First-principles data

compound  symmetry  case  functional  remark  smallest-magnitude principal component of A(²⁷Al) [MHz]  principal ²⁷Al hyperfine coupling of second-largest magnitude [MHz]  largest-magnitude principal component of A(²⁷Al) [MHz]
wurtzite aluminium nitride  #186  defect pair of substitutional carbon on the nitrogen site and substitutional hafnium on the aluminum site, charge -1, spin 1/2, about Cs symmetry, nucleus: Al with 4 N at 1.90 to 1.94 Å, 2.95 Å from the atom with the most spin, mean of 2 alike  HSE06  the isotropic part lacks core polarization  7.55  7.78  38.4
theta-Al2O3  C2/m  vacancy of O next to a vacancy of O, charge -1, spin 1/2, on the O site with 3 Al at a mean 1.83 Å and the O site with 3 Al at a mean 1.79 Å, about C1 symmetry, nucleus: Al with 3 O at 1.79 to 1.84 Å, 3.15 Å from the atom with the most spin  HSE06  the isotropic part lacks core polarization  316  322  370